First-principles data

Task: estimate the HISS result for an O vacancy with added NH near the interface of amorphous Al<sub>2</sub>O<sub>3</sub> on amorphous In<sub>3</sub>GaZn<sub>2</sub>O<sub>8</sub> (0.4 Å into the amorphous In3GaZn2O8 from interface 1) (remark: one site in one model; a metastable level in HSE06; the passivant doesn't stay bonded at the defect; includes a wider rearrangement of the stack; its depth differs with its charge; the same calculation in HSE06 missed its lab check).
Answer: E(+4/+3) − E<sub>V</sub>, with E<sub>V</sub> of amorphous In<sub>3</sub>GaZn<sub>2</sub>O<sub>8</sub> 1.34 eV

Task: estimate the HISS result for C_O near the a-HfO<sub>2</sub>/a-In<sub>3</sub>GaZn<sub>2</sub>O<sub>8</sub> interface (2.5 Å into the amorphous In3GaZn2O8 from interface 1) (remark: one site in one model; a metastable level in HSE06; the glass itself may hold the carrier; includes a wider rearrangement of the stack; its depth differs with its charge; the same calculation in HSE06 missed its lab check).
Answer: E(+3/+2) − E<sub>V</sub>, with E<sub>V</sub> of amorphous In<sub>3</sub>GaZn<sub>2</sub>O<sub>8</sub> 2.39 eV